Simulation summary

| Formula | Space group | Case | Functional | Remark | Result |
|---|---|---|---|---|---|
| NiSi | Pnma, No. 62 | Rh_Ni defect | r2SCAN + defect scattering theory | not checked against measurements | average residual resistivity per at.% over crystal directions, dilute limit 3.41 μΩ cm per at.%; a-axis residual resistivity per atomic percent in the dilute limit 3.22 μΩ cm per at.%; Δρ0,b/c in the dilute limit 2.55 μΩ cm per at.%; out-of-plane (c-axis) residual resistivity per at.%, dilute limit 4.46 μΩ cm per at.% |
| h-BN-like bulk GaN (layers kept flat) with 6.25% of the cations replaced by Zn and 2.08% of the N atoms removed for charge compensation | - | zero pressure, one Ga45Zn3N47 SQS | HSE06 on r2SCAN+rVV10 geometries | this method missed its lab check | theoretical band-gap energy (counting any defect levels) 1.62 eV |
| CCHCHCHCCHCH2CO adsorbate on Rh(211) | - | - | r2SCAN+rVV10//rev-vdW-DF2 | the same calculation in rev-vdW-DF2 missed its lab check; the slab's lower magnetic state isn't used | formation energy referenced to gas-phase CH4, H2O and H2 7.66 eV |
| amorphous 4:2:3 indium-gallium-zinc oxide | - | In atom (bonded to 5 O; to 4 O without the defect; 2.53 Å from the defect) at interstitial H (charge +1; as a hydroxyl; nearest metals Zn at 2.4 Å, In at 2.5 Å, Zn at 2.6 Å, In at 2.7 Å and Ga at 3.0 Å) | HSE06 on r2SCAN geometries | such values missed their lab check, which had only other elements; a learned potential made the glass | C_Q (e²qQ/h) of ¹¹⁵In 326 MHz |
| the transition state for diffusion of H into the Cu(111) surface | - | the most weakly bound atom of an adsorbed layer of 15.8 H atoms/nm² (8 per cell), with the others left on the surface, between its most stable site up to 2.15 Å deep and that 2.15 to 4.3 Å deep | rev-vdW-DF2 | the saddle leads to a state with another adatom moved | maximum host displacement Δr_max due to all H atoms in the cell 0.32 Å; host-lattice strain energy per cell due to all H atoms 0.53 eV |
| gaseous WF5(OiPr) | - | name: pentafluoro(isopropoxo)tungsten | ωB97M-V//ωB97X-D3(BJ) | the ion is at best metastable | energy change on structural relaxation of the cation after vertical ionization -1.31 eV |
| isolated slab with 6 metal-atom layers built from bulk antipolar Pbca ZrO2 in the (010) orientation | - | indexed with a = 10.1 Å, b = 5.3 Å, c = 5.1 Å, clean slab biaxially strained by +1.5% | r2SCAN on r2SCAN+rVV10 geometries | not checked against measurements | specific surface energy (mean of both faces, relative to the equally strained crystal) 1.58 J m-2; total energy referenced to the zero-strain bulk monoclinic phase (space group P21/c) 485.3 meV per cation; parent-crystal energy at the film's strain, referenced to the bulk monoclinic P21/c phase at zero strain 52.3 meV per cation; absolute value of the vacuum-level discontinuity across the film 0.00 eV |
| splitting of surface-bound CH2 into surface-bound CH and one hydrogen adatom on the molybdenum/silicon-terminated (110) face of tetragonal MoSi2 | - | - | harmonic transition-state theory on rev-vdW-DF2 | this method missed its lab check on barriers | log10(k1/s⁻¹), forward step, T = 200 °C 12.0; log10(k1/s⁻¹), forward step, T = 300 °C 12.2; log10(k1/s⁻¹), forward step, T = 400 °C 12.4; 300 °C reverse rate constant per site at unit coverages, log10(k/s⁻¹) 6.6 |
| Al(CH3)Br2* on Al-terminated Al3Ta(110) | - | - | rev-vdW-DF2 | - | ΔE_ZPE,ads 0 eV; net Bader charge of the adsorbate -0.86 e; work function change upon adsorption at one adsorbate per 1.4 nm² 0.35 eV; harmonic ν_max of the adsorbate 3003 cm^-1 |
| amorphous Al2O3 with 7.2 OH per nm² | - | Cl atom (in Cl3Hf; bonded to Hf, and to Al of the surface) of the adsorbed product of the step O-H* + HfCl4 → O-HfCl3* + HCl, coverage 0.90 per nm² | r2SCAN+rVV10 | one small patch, and a learned potential made the glass; the surface is metastable, as it has a lower form; the product may have lower forms | r(Cl-Hf) 2.63 Å; Cl–Al bond length to the surface 2.36 Å; height relative to the topmost heavy atom of the surface before adsorption 0.3 Å |
| the gas-phase reaction InCl2(NHtBu) → InCl2 + NHtBu | - | - | a collision-limit estimate on CCSD(T)//PBE0-D3(BJ) | not checked against measurements | common logarithm of an upper bound on the high-pressure-limit rate constant in s⁻¹ at 200 °C -10.5; common logarithm of an upper bound on the high-pressure-limit rate constant in s⁻¹ at 300 °C -5.2; common logarithm of an upper bound on the high-pressure-limit rate constant in s⁻¹ at 400 °C -1.5 |
| alpha-quartz SiO2 | P3221 | Hf on Si's site next to a vacancy of O, charge -1, spin 1/2, about C1 symmetry, nucleus: O with 2 Si at 1.59 to 1.68 Å, 3.82 Å from the atom with the most spin | r2SCAN on HSE06 geometries | a lower, rearranged state exists | quadrupolar coupling constant χ of oxygen-17 -4.67 MHz; Voronoi spin population of the atom 0.025 electrons |
| aqueous conversion of [Zn(C2H6O2)(H2O)4]²⁺ (octahedral, singlet, ligand bound by 2 alcohol OH, protonated at coordinated alcohol O ×2) to [Zn(C2H6O2)(H2O)5]²⁺ (octahedral, singlet, ligand bound by 1 alcohol OH, protonated at alcohol O and coordinated alcohol O) | - | balanced by liquid water; ligand, in any protonation state: ethylene glycol | LC-ωPBE-D3(BJ)/SMD//B3LYP-D4 with no outer waters | not checked against measurements | standard Gibbs energy change (ΔG°, 25 °C) 18.9 kJ/mol |
| amorphous 1:1:2 indium-gallium-zinc oxide | - | 18 In atoms, non-defective cell, melt-quench realization 2 | r2SCAN with semicore states | such values missed their lab check, which had only other elements; a learned potential made the glass | absolute indium-115 quadrupolar coupling C_Q averaged over all indium atoms 242 MHz; mean absolute ¹¹⁵In C_Q of the 11 InO5 sites 237 MHz; mean absolute ¹¹⁵In C_Q of the 7 InO6 sites 251 MHz |
| bare Pt(111) | - | ordered monolayer of the thiol C8H18S (R-SH → RS* + ½ H2, R = octyl), 4.28 molecules per nm², 2 per cell | BEEF-vdW on rev-vdW-DF2 geometries | not checked against measurements | energy of reaction per attached molecule starting from the unfunctionalised substrate and the gas (negative if downhill) -1.55 eV; substrate workfunction (WF) before SAM deposition 5.92 eV |
| the reactant complex of the gas-phase ligand exchange MoCl4 + SiH2Cl2 → MoHCl3 + SiHCl3 | - | triplet | ωB97X-D3(BJ) | - | relative entropy at 298 K and 1 bar (vs. separated reactants) -149.0 J/(mol K); molybdenum–chlorine interatomic distance for the additional bond joining the reactants 2.71 Å; Mayer bond index of the additional Mo–Cl bond joining the two reactants 0.34; Hirshfeld group charge Q of the atoms originating from the first reactant -0.12 e; sum of atomic spin populations over the first reactant 1.98 |
| reaction H2* → 2 H* on Ru(0001) precovered with 1.3 chd per nm² | - | 1.59 nm² cell, chd: 1,3-cyclohexadiene | r2SCAN+rVV10//rev-vdW-DF2 | the same calculation in rev-vdW-DF2 missed its lab check on clean surfaces' barriers; the search may have missed a lower arrangement of the layer; the clean surface's cell may differ in width | ΔEa,app (covered − clean), with gas-phase reference states 0.20 eV |
| Sn atom dissolved interstitially in amorphous Ta50Si20N30 | - | initial guess: largest voids, structure relaxed, mean across sites | r2SCAN meta-GGA | not checked against measurements; a learned potential made the glass | dissolution energy relative to bulk Sn 1.72 eV |
| the gas-phase dissociative ionization e⁻ + SiI → Si⁺ + I + 2 e⁻ | - | - | PBE0-D3(BJ)//ωB97X-D3(BJ) | not checked against measurements | thermochemical threshold at 0 K 11.33 eV |
| wurtzite ZnO with Be on 50% of the cation sites | - | stress-free, one quasi-random Zn24Be24O48 cell, single domain | GGA-PBEsol | not checked against measurements | elastic constant C11 267 GPa; elastic constant C12 127 GPa; elastic constant C13 113 GPa; elastic constant C33 275 GPa; elastic constant C44 65 GPa |
| TiN | Fm-3m | in biaxial tension in (100), equal strains in the plane, free along its normal | RPBE | not checked against measurements; in r2SCAN an instability sets in before the peak | biaxial σ_ideal (true stress, first peak) 34.3 GPa; nominal equibiaxial strain at the stress maximum 16 % |
| reaction SnH(NH2)3(g) → Sn(NH2)3(g) + H(g) | - | - | B2GP-PLYP-D3(BJ)//ωB97X-D3(BJ) | not checked against measurements | bond dissociation energy at 0 K 2.88 eV |
| wurtzite GaN | P63mc | Pb on Ga's site, in its lowest form at each charge | HSE06 hybrid DFT | not checked against measurements | transition level ε(0/1-) measured from the VBM 3.06 eV; pressure coefficient of ε(0/-1) − EV 21 meV/GPa; rate of change with pressure of EC − ET for the (0/-1) level 17 meV/GPa |
| gas-phase dissociative electron attachment e⁻ + SbMe2(SMe) → SbMe2 + SMe⁻ | - | - | B2GP-PLYP-D3(BJ)//ωB97X-D3(BJ) | not checked against measurements | thermochemical threshold at 0 K 0.81 eV |
| breakdown of MoO(CH2CHCHCH2) already adsorbed on molybdenum (110) into MoO* and CH2CHCHCH2* | - | - | harmonic transition-state theory on r2SCAN+rVV10//rev-vdW-DF2 | the same calculation in rev-vdW-DF2 missed its lab check on barriers | 300 °C reverse rate constant per site at unit coverages, log10(k/s⁻¹) 8.1 |
| Si–O bond cleavage in Si(OH)3-OSiH3 (a cluster model of SiO2) by OH⁻ in aqueous solution | - | 2 additional explicit water molecules, 1 M etchant, associative mechanism | ωB97M-V/SMD//B3LYP-D4 | this method missed its lab check; the change with temperature is unreliable | activation free energy at 80 °C (largest rise from the reactants or any earlier minimum) 50.5 kJ/mol; log10 of the reaction rate per bond in 1/s from the Eyring equation at 80 °C with 1 M etchant 5.4 |
| adsorbate-free Ta(110) surface | - | ordered monolayer of the phosphonic acid C6H7O3P (R-PO(OH)2 → RPO3H* + ½ H2, R = phenyl), 4.35 molecules per square nanometre, with 2 in the computational cell | optB88-vdW on rev-vdW-DF2 geometries | not checked against measurements | energy of reaction per attached molecule starting from the unfunctionalised substrate and the gas (negative if downhill) -3.59 eV |
| vacant O site near the boundary between non-crystalline SiO2 and non-crystalline InGaZnO4 | - | site in the amorphous InGaZnO4 film, 6.4 Å off interface 1, bonds to 1 gallium, 1 indium and 1 zinc | r2SCAN meta-GGA | one site in one model; a metastable level in HSE06; the glass itself may hold the carrier; the same calculation in HSE06 missed its lab check | +1/0 CTL referenced to the VBM of amorphous InGaZnO4 1.31 eV |
| HfZrO4 | P-1, No. 2 | Zn_i defect, chemically ordered alloy | r2SCAN with HSE06 band edges | a further charge may be stable; a lower state may be missing | most positive stable charge 2 e; lowest stable charge state 0.00 e |
| wz-AlN:Ca,Hf with 8.33% Ca and 8.33% Hf as percentages of all cation sites | - | (0001) thin film under +3% biaxial strain, one quasirandom Al40Ca4Hf4N48 supercell | GGA-PBEsol | the same calculation in r2SCAN+rVV10 missed its lab check | electronic dielectric constant in the basal plane 5.09; extraordinary component of the high-frequency dielectric tensor, E ∥ c 5.38 |
| V_O + H near the interface of a-HfO2 on a-In2O3 | - | 1.0 angstroms inside the HfO2 (amorphous) from interface 1 | r2SCAN meta-GGA | one site in one model; a lower structure may be missing; the passivant doesn't stay bonded at the defect; a nearby site is lower; a lower state of another sort isn't counted; its depth differs with its charge; not checked against measurements | energy gain on capture of a free H atom (positive if bound), Fermi level at the a-In2O3 valence band maximum 4.55 eV; energy gain on capture of a free H atom (positive if bound), Fermi level at the centre of the a-In2O3 gap 3.99 eV; energy released on binding a free H atom, with the Fermi level at the conduction-band minimum of amorphous In2O3 3.43 eV |
| Al2Ti | Cmmm, No. 65 | 0.2 atomic percent excess aluminum, in the setting with a shorter than b | r2SCAN + dilute-defect thermodynamics | this method missed its lab check on diffusion in compounds; a lower path may exist; may not be converged with the cell's size; uses lower magnetic states in which it wasn't relaxed | effective activation energy of Ti interstitial diffusion along the c axis at 300 °C (formation + migration) 6.41 eV |